adsorbed CH on Ru(0001) by rev-vdW-DF2 => closest C(ads)–Ru(surf) contact 2.01 angstrom, d_C–H of the adsorbed species 1.10 angstrom